compound & system & method & remark & result \\
\hline
N on O's site in a stack of amorphous Al2O3 between TiN(001) electrodes with 5.2 more O per nm² & 9.0 Å from the electrode's outer plane at interface 1, in the amorphous Al2O3, at a site bonded to 3 Al, 8.6×10¹³ per cm² & LAK & one site in one model & charge state at the electrode's Fermi level 0.00 e; number of Bader electrons that the electrode gains from the defect 0.00; Bader charge of the N atom -1.71 e \\
Al substituting for Zr in an orthorhombic Hf0.5Zr0.5O2 capacitor with W(001) electrodes & interface 2, orthorhombic Hf0.5Zr0.5O2 side, 8.0 Å from the electrode's outermost atomic plane, site with 7 bonds to O, sheet density 7.5×10¹³ cm⁻² & DFT-HSE06 & one site in one model & charge state at the electrode's Fermi level -1 e; number of Bader electrons that the electrode gains from the defect -0.23; length of the Al atom's shortest bond, to O 1.92 Å; Bader charge of the Al atom 2.59 e \\
N on O's site in a stack of monoclinic HfO2(001) between Ti3AlC(001) electrodes & 4.6 Å from the electrode's outer plane at interface 1, in the monoclinic HfO2, at a site bonded to 3 Hf, 7.5×10¹³ per cm² & LAK & one site in one model & charge state at the electrode's Fermi level -1 e; number of Bader electrons that the electrode gains from the defect -0.28; Bader charge of the N atom -1.82 e \\
interstitial H in a stack of monoclinic HfO2(010) between TiN(001) electrodes with 7.5 more O per nm² & 10.9 Å from the electrode's outer plane at interface 1, in the monoclinic HfO2, 9.4×10¹³ per cm² & DFT-HSE06 & one site in one model & charge state at the electrode's Fermi level 1 e; number of Bader electrons that the electrode gains from the defect 0.37; length of the H atom's shortest bond, to O 0.970 Å; Bader charge of the H atom 0.60 e \\
interstitial O in a stack of amorphous SiO2 between TiN(001) electrodes with 1.7 more O per nm² & 6.3 Å from the electrode's outer plane at interface 1, in the amorphous SiO2, 8.6×10¹³ per cm² & DFT-r2SCAN & one site in one model & charge state at the electrode's Fermi level -1 e; number of Bader electrons that the electrode gains from the defect -0.48; Bader charge of the O atom -0.92 e; length of the O atom's shortest bond, to Si 1.66 Å \\
single missing O atom in a stack of amorphous ZrO2 between two Pt(111) electrodes & N = 9.9×10¹³ cm⁻², a-ZrO2 site coordinated to 3 Zr, 5.9 Å from the electrode's outermost plane at interface 1 & DFT-r2SCAN & one site in one model; the defect moves or rebonds away from this site; includes another atom's leaving its site; only metastable here & charge state at the electrode's Fermi level 2 e; number of Bader electrons that the electrode gains from the defect 0.73; shortest distance across the vacancy, Zr-Zr 3.52 Å \\
interstitial H in a stack of monoclinic ZrO2(010) between TiN(001) electrodes with 5.5 more O per nm² & 7.6 Å from the electrode's outer plane at interface 1, in the monoclinic ZrO2, 9.2×10¹³ per cm² & DFT-r2SCAN & one site in one model & charge state at the electrode's Fermi level 1 e; number of Bader electrons that the electrode gains from the defect 0.37; Bader charge of the H atom 0.59 e; length of the H atom's shortest bond, to O 0.970 Å \\
an O vacancy in a stack of amorphous SiO2 between Ru(0001) electrodes with 1.1 more O per nm² & 8.3 Å from the electrode's outer plane at interface 1, in the amorphous SiO2, at a site bonded to 2 Si, 10.5×10¹³ per cm² & LAK & one site in one model & charge state at the electrode's Fermi level 0.00 e; number of Bader electrons that the electrode gains from the defect 0.00 \\
Al_Hf substitution in the TaN(001)/amorphous HfO2/TaN(001) sandwich containing 4.8 extra O per nm² & N = 8.0×10¹³ cm⁻², a-HfO2 site coordinated to 7 O, 9.7 Å from the electrode's outermost plane at interface 1 & DFT-HSE06 & one site in one model & charge state at the electrode's Fermi level -1 e; number of Bader electrons that the electrode gains from the defect -0.46; length of the Al atom's shortest bond, to O 1.8 Å; Bader charge of the Al atom 2.58 e \\
N on O's site in a stack of amorphous HfO2 between Ru(0001) electrodes & 9.3 Å from the electrode's outer plane at interface 1, in the amorphous HfO2, at a site bonded to 3 Hf, 10.5×10¹³ per cm² & LAK & one site in one model & charge state at the electrode's Fermi level -1 e; number of Bader electrons that the electrode gains from the defect -0.42; Bader charge of the N atom -1.73 e \\
O vacancy in an W(110)/monoclinic HfO2(010)/W(110) stack with 5.6 more O per nm² & N = 9.4×10¹³ cm⁻², m-HfO2 site coordinated to 3 Hf, 9.0 Å from the electrode's outermost plane at interface 1 & LAK & one site in one model; another charge is nearly as low & charge state at the electrode's Fermi level 0.00 e; number of Bader electrons that the electrode gains from the defect 0.00 \\
interstitial H in a stack of amorphous Ta2O5 between TiN(001) electrodes with 5.2 more O per nm² & 10.4 Å from the electrode's outer plane at interface 2, in the amorphous Ta2O5, 8.6×10¹³ per cm² & DFT-r2SCAN & one site in one model & charge state at the electrode's Fermi level 1 e; number of Bader electrons that the electrode gains from the defect 0.29; Bader charge of the H atom 0.61 e; length of the H atom's shortest bond, to O 0.980 Å \\
N on O's site in a stack of amorphous HfO2 and amorphous SiO2 between TiN(001) electrodes with 1.7 more O per nm² & 10.5 Å from the electrode's outer plane at interface 1 (with the amorphous HfO2) and 1.7 Å from the boundary between the oxides, in the amorphous HfO2, at a site bonded to 3 Hf, 8.6×10¹³ per cm² & DFT-HSE06 & one site in one model; the charge is unsure & charge state at the electrode's Fermi level -1 e \\
oxygen vacancy in a TaN(001)/a-Al2O3/TaN(001) electrode stack & N = 8.0×10¹³ cm⁻², a-Al2O3 site coordinated to 3 Al, 7.1 Å from the electrode's outermost plane at interface 1 & DFT-r2SCAN & one site in one model & charge state at the electrode's Fermi level 0.00 e; shortest distance across the vacancy, Al-Al 2.75 Å \\
O vacancy in an Mo(110)/amorphous Al2O3/Mo(110) stack with 6.2 more O per nm² & N = 8.9×10¹³ cm⁻², a-Al2O3 site coordinated to 3 Al, 5.9 Å from the electrode's outermost plane at interface 2 & LAK & one site in one model & charge state at the electrode's Fermi level 0.00 e \\
O vacancy in an m-HfO2(010) stack contacted on both sides by Pt(111) electrodes & N = 9.4×10¹³ cm⁻², m-HfO2 site coordinated to 3 Hf, 7.1 Å from the electrode's outermost plane at interface 1 & LAK & one site in one model; includes a false magnetism of the electrode & charge state at the electrode's Fermi level 2 e; number of Bader electrons that the electrode gains from the defect 0.86 \\
oxygen vacancy in a TaC(001)/m-HfO2(001)/TaC(001) electrode stack & N = 7.5×10¹³ cm⁻², m-HfO2 site coordinated to 3 Hf, 6.3 Å from the electrode's outermost plane at interface 1 & DFT-r2SCAN & one site in one model & charge state at the electrode's Fermi level 0.00 e; number of Bader electrons that the electrode gains from the defect -0.01; shortest distance across the vacancy, Hf-Hf 3.32 Å \\
La-for-Al substitution in the W(110)/a-Al2O3/W(110) stack (excess O: 6.2 nm⁻²) & N = 8.8×10¹³ cm⁻², a-Al2O3 site coordinated to 5 O, 9.5 Å from the electrode's outermost plane at interface 1 & DFT-r2SCAN & one site in one model & charge state at the electrode's Fermi level 0.00 e; length of the La atom's shortest bond, to O 2.22 Å \\
La-for-Si substitution in the W(110)/a-SiO2/W(110) stack (excess O: 1.8 nm⁻²) & N = 8.8×10¹³ cm⁻², a-SiO2 site coordinated to 4 O, 9.5 Å from the electrode's outermost plane at interface 1 & LAK & one site in one model & charge state at the electrode's Fermi level -1 e \\
single missing O atom in a stack of amorphous Al2O3 between two Ru(0001) electrodes & N = 10.5×10¹³ cm⁻², a-Al2O3 site coordinated to 3 Al, 5.4 Å from the electrode's outermost plane at interface 1 & DFT-HSE06 & one site in one model; only metastable here; another charge is nearly as low; includes a false magnetism of the electrode & charge state at the electrode's Fermi level 1 e; number of Bader electrons that the electrode gains from the defect 0.46; shortest distance across the vacancy, Al-Al 2.99 Å \\
an O vacancy in a stack of amorphous SiO2 between TaN(001) electrodes with 4.0 more O per nm² & 5.9 Å from the electrode's outer plane at interface 1, in the amorphous SiO2, at a site bonded to 2 Si, 8.0×10¹³ per cm² & DFT-r2SCAN & one site in one model & charge state at the electrode's Fermi level 0.00 e; number of Bader electrons that the electrode gains from the defect 0.00; shortest distance across the vacancy, Si-Si 2.18 Å \\
O vacancy in an Mo(110)/monoclinic HfO2(010)/Mo(110) stack with 5.6 more O per nm² & N = 9.4×10¹³ cm⁻², m-HfO2 site coordinated to 3 Hf, 9.8 Å from the electrode's outermost plane at interface 1 & DFT-HSE06 & one site in one model; another charge is nearly as low & charge state at the electrode's Fermi level 0.00 e; number of Bader electrons that the electrode gains from the defect 0.00; shortest distance across the vacancy, Hf-Hf 3.28 Å \\
O vacancy in an Mo(110)/amorphous SiO2/Mo(110) stack with 1.8 more O per nm² & N = 8.9×10¹³ cm⁻², a-SiO2 site coordinated to 2 Si, 7.7 Å from the electrode's outermost plane at interface 2 & DFT-HSE06 & one site in one model & charge state at the electrode's Fermi level 0.00 e; number of Bader electrons that the electrode gains from the defect -0.01; shortest distance across the vacancy, Si-Si 2.41 Å \\